Calculated properties

Task: estimate the HSE06 on r²SCAN geometries result for a Ga atom (neighbours O at 1.87, 1.88, 1.90, 1.95 and 2.18 Å; nearest metal Ga at 2.91 Å; 6.79 Å from the defect) at an O vacancy (charge +1; the missing O was bonded to 4 Ga; nearest metals Ga at 1.8 Å, Ga at 2.0 Å, Ga at 2.2 Å, Ga at 2.4 Å and Ga at 3.0 Å) in non-crystalline Ga-Zn oxide of metal composition Ga:Zn = 5:1 (remark: a learned potential made the glass; this form is never the stable one in HSE06).
Answer: net s spin on the atom (in its PAW sphere) 0.005 electrons, net p spin on the atom (in its PAW sphere) 0.004 electrons and net d spin on the atom (in its PAW sphere) 0.001 electrons

Q: What does HSE06 on r²SCAN geometries give for an H atom (neighbours Ga at 1.55 Å (which has 3 O), Zn at 1.98 Å (4 O); nearest O at 2.41 and 2.62 Å) at an O vacancy with one H 2.1 Å away (charge 0; as H on metal; the missing O was bonded to 2 In, 1 Ga and 1 Zn; the metals nearest to the vacant site are In at 1.7 Å, In at 1.8 Å, Ga at 2.5 Å, Zn at 2.6 Å and Zn at 3.2 Å) in a-InGaZnO (In:Ga:Zn = 2:1:3) (remark: a learned potential made the glass; this form is never the stable one in HSE06)?
A: The net s spin on the atom (in its PAW sphere) is 0.009 electrons.

Task: estimate the LAK on r²SCAN geometries result for a Zn atom (neighbours O at 1.92, 1.97, 1.99 and 2.04 Å; nearest metal Ga at 2.87 Å; 5.03 Å from the defect) at an O vacancy holding one H (charge 0; as H on metal; the missing O was bonded to 1 Ga and 2 Zn; nearest metals Ga at 1.8 Å, Zn at 1.9 Å, Zn at 1.9 Å, Zn at 3.2 Å and Zn at 3.3 Å) in amorphous Ga-Zn oxide (Ga:Zn = 1:5) (remark: a learned potential made the glass; it may ionize in a larger cell; this form is never the stable one in HSE06).
Answer: net s spin on the atom (in its PAW sphere) 0.003 electrons, net p spin on the atom (in its PAW sphere) 0.002 electrons and net d spin on the atom (in its PAW sphere) 0.002 electrons

Task: estimate the r2SCAN result for an O atom (neighbours Ga at 1.82 Å (which has 4 O), Ga at 1.84 Å (4 O), Zn at 1.96 Å (3 O); 2.49 Å from the defect) at an O vacancy with one H 2.9 Å away (charge 0; as H on metal; the missing O was bonded to 1 Ga and 3 Zn; the metals nearest to the vacant site are Zn at 1.7 Å, Zn at 1.9 Å, Ga at 3.4 Å, Zn at 3.4 Å and Ga at 3.6 Å) in non-crystalline Ga-Zn oxide of metal composition Ga:Zn = 1:2 (remark: a learned potential made the glass; this form is never the stable one in HSE06).
Answer: net s spin on the atom (in its PAW sphere) 0.005 electrons and net p spin on the atom (in its PAW sphere) 0.025 electrons

Task: estimate the r2SCAN result for a Ga atom (neighbours O at 1.82, 1.86, 1.90 and 1.94 Å; nearest metal Ga at 3.13 Å; 3.87 Å from the defect) at an O vacancy holding one H (charge 0; as H on metal; the missing O was bonded to 2 Ga and 2 Zn; nearest metals Ga at 1.8 Å, Ga at 2.0 Å, Zn at 2.1 Å, Zn at 2.7 Å and Zn at 2.8 Å) in amorphous Ga-Zn oxide (Ga:Zn = 2:1) (remark: a learned potential made the glass; this form is never the stable one in HSE06).
Answer: net s spin on the atom (in its PAW sphere) 0.011 electrons, net p spin on the atom (in its PAW sphere) 0.006 electrons and net d spin on the atom (in its PAW sphere) 0.000 electrons

Task: estimate the r2SCAN result for an In atom (neighbours O at 2.02, 2.13, 2.14, 2.23 and 2.29 Å; nearest metal Zn at 3.00 Å; 4.92 Å from the defect) at an O vacancy with one H 2.4 Å away (charge 0; as H on metal; the missing O was bonded to 1 Ga and 2 Zn; the metals nearest to the vacant site are Zn at 1.6 Å, Ga at 1.8 Å, Ga at 2.7 Å, Zn at 2.9 Å and Zn at 3.4 Å) in a-InGaZnO (In:Ga:Zn = 1:3:6) (remark: a learned potential made the glass; this form is never the stable one in HSE06).
Answer: net s spin on the atom (in its PAW sphere) 0.002 electrons, net p spin on the atom (in its PAW sphere) 0.002 electrons and net d spin on the atom (in its PAW sphere) 0.001 electrons

Task: estimate the r2SCAN result for an H atom (neighbours Ga at 1.54 Å (which has 3 O); nearest O at 2.64 and 2.77 Å) at an O vacancy with one H 2.3 Å away (charge 0; as H on metal; the missing O was bonded to 2 Ga and 1 Zn; the metals nearest to the vacant site are Ga at 1.6 Å, Zn at 2.6 Å, Ga at 2.9 Å, Zn at 3.4 Å and Ga at 3.4 Å) in a-InGaZnO (In:Ga:Zn = 2:3:1) (remark: a learned potential made the glass; this form is never the stable one in HSE06).
Answer: net s spin on the atom (in its PAW sphere) 0.009 electrons

Task: estimate the r2SCAN result for an H atom (neighbours In at 1.78 Å (which has 3 O), In at 2.12 Å (5 O); nearest O at 2.61 and 2.70 Å) at an O vacancy with one H 2.3 Å away (charge 0; as H on metal; the missing O was bonded to 4 In; the metals nearest to the vacant site are In at 1.9 Å, In at 2.3 Å, In at 2.6 Å, In at 2.8 Å and In at 3.5 Å) in a-InGaZnO (In:Ga:Zn = 2:1:1) (remark: a learned potential made the glass; this form is never the stable one in HSE06).
Answer: net s spin on the atom (in its PAW sphere) 0.011 electrons

Q: What does r2SCAN give for an In atom (neighbours O at 2.05, 2.06, 2.13, 2.17 and 2.20 Å; nearest metal In at 3.38 Å; 5.12 Å from the defect) at an O vacancy with one H 2.7 Å away (charge 0; as H on metal; the missing O was bonded to 1 In, 1 Ga and 2 Zn; the metals nearest to the vacant site are Ga at 1.7 Å, In at 2.0 Å, Zn at 2.8 Å, Zn at 3.0 Å and Zn at 3.0 Å) in a-InGaZnO (In:Ga:Zn = 3:1:2) (remark: a learned potential made the glass; it may ionize in a larger cell; this form is never the stable one in HSE06)?
A: The net s spin on the atom (in its PAW sphere) is 0.004 electrons, the net p spin on the atom (in its PAW sphere) is 0.002 electrons and the net d spin on the atom (in its PAW sphere) is 0.001 electrons.

Q: What does LAK on r²SCAN geometries give for an H atom (neighbours Ga at 1.56 Å (which has 3 O); nearest O at 2.40 and 2.72 Å) at an O vacancy with one H 3.2 Å away (charge 0; as H on metal; the missing O was bonded to 2 Ga and 1 Zn; the metals nearest to the vacant site are Ga at 1.6 Å, Zn at 1.7 Å, Zn at 2.6 Å, Ga at 3.1 Å and Ga at 3.2 Å) in non-crystalline Ga-Zn oxide of metal composition Ga:Zn = 1:1 (remark: a learned potential made the glass; this form is never the stable one in HSE06)?
A: The net s spin on the atom (in its PAW sphere) is 0.014 electrons.

Task: estimate the LAK on r²SCAN geometries result for an H atom (neighbours Ga at 1.67 Å (which has 3 O), Zn at 1.75 Å (3 O); nearest O at 2.79 and 2.94 Å) at an O vacancy holding one H (charge 0; as H on metal; the missing O was bonded to 2 Ga and 1 Zn; nearest metals Ga at 2.0 Å, Zn at 2.0 Å, Ga at 2.1 Å, Ga at 3.4 Å and Zn at 3.9 Å) in a-InGaZnO (In:Ga:Zn = 1:3:2) (remark: a learned potential made the glass; this form is never the stable one in HSE06).
Answer: net s spin on the atom (in its PAW sphere) 0.014 electrons

Task: estimate the HSE06 on r²SCAN geometries result for an In atom (neighbours O at 2.09, 2.10, 2.11 and 2.54 Å; nearest metal Ga at 3.17 Å; 1.84 Å from the defect) with the most spin in its sphere at an O vacancy with one H 3.9 Å away (charge 0; as H on metal; the missing O was bonded to 1 In and 2 Ga; the metals nearest to the vacant site are Ga at 1.8 Å, In at 1.8 Å, Ga at 2.3 Å, In at 3.3 Å and Ga at 3.5 Å) in non-crystalline In-Ga oxide of metal composition In:Ga = 1:5 (remark: a learned potential made the glass; this form is never the stable one in HSE06).
Answer: net s spin on the atom (in its PAW sphere) 0.102 electrons, net p spin on the atom (in its PAW sphere) 0.069 electrons and net d spin on the atom (in its PAW sphere) 0.006 electrons